Q: What does DFT (LDA) give for Ta2VC3 [C2/c]?
A: The N(E) within ~0.4 eV of EF is 0.444 states/eV per atom.